Task: estimate the PBE result for a two-dimensional crystal of ordered InTe0.5Se0.5.
Answer: calculated band-gap energy 1.1 eV

Task: estimate the HSE06@PBE result for CsRbZrF6 (space group No. 164).
Answer: calculated band-gap energy 9.5 eV

Q: What does PBE give for CdZnTe2 (space group R3m)?
A: The calculated band-gap energy is 0.6 eV.

Task: estimate the HSE06@PBE result for Tl2SnF6 (space group No. 164).
Answer: calculated band-gap energy 5.6 eV